Computed values

monoclinic SnS2O6F2(001) surface (P21/c, #14) | r2SCAN+rVV10 | surface energy γ: 0.3 J m⁻²
FeSi-type SnRh | DFT (r2SCAN) | ΔEf: -0.5 eV per atom
hexagonal scandium aluminate (P63cm, #185) | DFT (r2SCAN) | ΔEf: -3.6 eV per atom
monoclinic AlICl2(31-1) surface (C2/m, #12) | r2SCAN+rVV10 (remark: perhaps lowered by a distortion) | surface energy γ: 0.1 J m⁻²
triclinic CrNa6F12 (P-1, #2) | DFT (r2SCAN) | compression modulus: 25 GPa
rhombohedral CrGaF6 (R-3, #148), temperature: 300 | Boltzmann equation in the hybrid HSE06 (remark: without scattering by spins) | average lattice thermal conductivity at room temperature (HSE06): 8.82 W/m-K | κL along the lowest-κ direction at room temperature (HSE06, BTE): 7.62 W/m-K | ratio of maximum to minimum directional lattice thermal conductivity at room temperature from the Boltzmann transport equation with HSE06: 1.47
monoclinic WTa5(310) surface (C2/m, #12) | r2SCAN+rVV10 | surface energy γ: 3.0 J m⁻²
HgZn3Te4 (Pmn21) | r2SCAN+rVV10 | a-axis lattice thermal conductivity at room temperature (r2SCAN, phonon BTE): 2.48 W/m-K | κL along b at room temperature (r2SCAN, phonon BTE): 2.05 W/m-K | lattice contribution to the c-axis thermal conductivity at room temperature from Boltzmann transport theory at the r2SCAN level: 2.89 W/m-K | Λ at κ_cum/κL = 0.5 (r2SCAN phonon BTE, 300 K): 91.2 nm | average LTC at room temperature excluding isotope scattering, from r2SCAN Boltzmann transport calculations: 2.50 W/m-K | proportion of heat-carrying phonon scattering due to four-phonon interactions in an r2SCAN BTE calculation at room temperature: 22.5 %
chalcopyrite ZnSnAs2 (I-42d) | r2SCAN+rVV10 | calculated density: 5.55 g/cc | energy relative to competing phases: -98 meV per atom | atomization energy per atom: 3.07 eV per atom; vs experiment: density 5.53 g/cm³ (chalcopyrite, pycnometric)
La3Si4 (Immm), (001) surface | DFT (r2SCAN) | surface energy γ: 0.7 J m⁻²
rhombohedral SmNaSe2 (R-3m, #166) | hybrid DFT (HSE06) (remark: 4f levels left out) | calculated VBM–CBM gap: 2.6 eV
tetragonal AlZn2CuS4 (I-42m, #121) | DD-r2SCANH with spin-orbit coupling | calculated VBM–CBM gap: 3.6 eV
monoclinic Al2Ca3P4(10-1) surface (C2/c, #15) | r2SCAN+rVV10 | ionisation energy: 4.4 eV
ZnIn2SnP4 (I-4), temperature: 300 | DFT (r2SCAN) | lattice contribution to the c-axis thermal conductivity at room temperature from Boltzmann transport theory at the r2SCAN level: 38.22 W/m-K
Y3Te2 (R-3m) | DFT (r2SCAN) | G: 29 GPa | tensile modulus: 75 GPa
cubic Ga3Te4 (P-43m, #215) | r2SCAN+rVV10 | calculated density: 5.50 g/cc | energy relative to competing phases: 105 meV per atom | atomization energy per atom: 3.02 eV per atom | DOS at the Fermi level: 0.44 per eV per atom